Simulation summary

With MACE-MPA-0 (machine-learned potential), we obtain for LaYAl2O6 (space group R32) (-1% biaxial strain parallel to (10-10)) a mean in-plane stress, positive in tension of -4.223 GPa.

Calculations on RuCo3GeSi3 (space group R3) (-0.75% biaxial strain parallel to (0001)) with DFT-PBEsol (remark: doubtful) yield a mean in-plane stress, positive in tension of -2.691 GPa.

With DFT-PBEsol, we obtain for Lu2AsPO8 (space group I-4m2) (+1.6% biaxial strain in the (100) plane, other dimensions held) a mean in-plane stress, positive in tension of 6.247 GPa.

With DFT-PBE, we obtain for Pt3GeSi (space group Cmcm) (-2% biaxial strain parallel to (001)) a mean in-plane stress, positive in tension of -3.308 GPa.

Calculations on InGaO3 (space group R32) (+2.4% (0001) biaxial strain, out-of-plane dimension fixed) with DFT-PBE yield a mean in-plane stress, positive in tension of 9.452 GPa.

With DFT-PBEsol, we obtain for Cd2Zn6S7Se (space group P3m1) (-1.6% biaxial strain parallel to (0001)) (remark: doubtful) a mean in-plane stress, positive in tension of -2.185 GPa.

With DFT-PBEsol, we obtain for BaSr2Nb3O9 (space group P4/mmm) (+0.8% biaxial strain parallel to (110)) a mean in-plane stress, positive in tension of 2.446 GPa.

With DFT-PBE, we obtain for SrCu2O3 (space group Cmmm) (-1% biaxial strain parallel to (001)) (remark: doubtful) a mean in-plane stress, positive in tension of -4.026 GPa.

Calculations on NiCuAl (space group I4mm) (+2% (100) biaxial strain, out-of-plane dimension fixed) with DFT-PBEsol (remark: doubtful) yield a mean in-plane stress, positive in tension of 6.005 GPa.

With DFT-PBEsol, we obtain for Cu3TaTe3Se (space group R3m) (+1.2% biaxial strain in the (10-10) plane) (remark: doubtful) a mean in-plane stress, positive in tension of 0.845 GPa.

Calculations on ZnCdBi4O12 (space group Pm) (+1.6% (100) biaxial strain, out-of-plane dimension fixed) with DFT-PBE yield a mean in-plane stress, positive in tension of 2.848 GPa.

Calculations on Sc2GaAlO6 (space group P-6m2) (-3.6% biaxial strain in the (11-20) plane) with DFT-PBEsol yield a mean in-plane stress, positive in tension of -10.69 GPa.

Calculations on SnGeSTe (space group R3m) (-3.6% (0001) biaxial strain, out-of-plane dimension fixed) with DFT-PBEsol yield a mean in-plane stress, positive in tension of -5.225 GPa.

With DFT-PBE, we obtain for Sc4InGaN6 (space group C2/m) (-4.5% biaxial strain in the (001) plane, other dimensions held) a mean in-plane stress, positive in tension of -26.77 GPa.

With DFT-r2SCAN, we obtain for Y2Re4SiGeC2 (space group Amm2) (-3.6% (001) biaxial strain, out-of-plane dimension fixed) a mean in-plane stress, positive in tension of -20.37 GPa.

With GFN1-xTB (tight binding), we obtain for TaTi4C5 (space group I4/mmm) (+1.6% biaxial strain in the (100) plane, other dimensions held) a mean in-plane stress, positive in tension of 9.578 GPa.